DFT results

[r2SCAN meta-GGA] ZrPd6Ag in P4/mmm: reflectance (450 nm) = 61 %, reflectance (550 nm) = 58 %, reflectance (633 nm) = 55 %, reflectance (650 nm) = 54 %
[r2SCAN meta-GGA] tetragonal IrRh₃Ti₄ in P4/mmm, tetragonal: reflectance (450 nm) = 51 %, reflectance (550 nm) = 50 %, reflectance (633 nm) = 53 %, reflectance (650 nm) = 54 %
[r2SCAN meta-GGA] tetragonal BaPdRhSb₂ in P4/nmm, tetragonal: reflectance (450 nm) = 37 %, reflectance (550 nm) = 41 %, reflectance (633 nm) = 49 %, reflectance (650 nm) = 50 %
[r2SCAN meta-GGA] CrSi in P4/nmm: reflectance (450 nm) = 41 %, reflectance (550 nm) = 46 %, reflectance (633 nm) = 54 %, reflectance (650 nm) = 55 %
[r2SCAN+rVV10] monoclinic Ag₂Ba₃Bi₄ in C2/m, monoclinic: reflectance (450 nm) = 48 %, reflectance (550 nm) = 44 %, reflectance (633 nm) = 42 %, reflectance (650 nm) = 41 %
[r2SCAN meta-GGA] VMoNi6 in Pmm2: reflectance (450 nm) = 71 %, reflectance (550 nm) = 68 %, reflectance (633 nm) = 66 %, reflectance (650 nm) = 66 %
[r2SCAN meta-GGA] orthorhombic C₄Ho₄Ni₁₃ in Cmmm, orthorhombic: reflectance (450 nm) = 49 %, reflectance (550 nm) = 52 %, reflectance (633 nm) = 54 %, reflectance (650 nm) = 54 %
[r2SCAN meta-GGA] BaCa2Mg in P4mm: reflectance (450 nm) = 54 %, reflectance (550 nm) = 53 %, reflectance (633 nm) = 65 %, reflectance (650 nm) = 65 %
[r2SCAN meta-GGA] rhombohedral Ag₅Mg in R32, rhombohedral: reflectance (450 nm) = 86 %, reflectance (550 nm) = 91 %, reflectance (633 nm) = 92 %, reflectance (650 nm) = 92 %
[r2SCAN meta-GGA] orthorhombic Hf₂In₃Mg in Cmmm, orthorhombic: reflectance (450 nm) = 58 %, reflectance (550 nm) = 53 %, reflectance (633 nm) = 52 %, reflectance (650 nm) = 52 %
[r2SCAN meta-GGA] tetragonal AgAl₂Sc in P4/mmm, tetragonal: reflectance (450 nm) = 54 %, reflectance (550 nm) = 53 %, reflectance (633 nm) = 54 %, reflectance (650 nm) = 53 %
[r2SCAN meta-GGA] rhombohedral CuNi₃Se₆ in R3, rhombohedral: reflectance (450 nm) = 61 %, reflectance (550 nm) = 65 %, reflectance (633 nm) = 64 %, reflectance (650 nm) = 63 %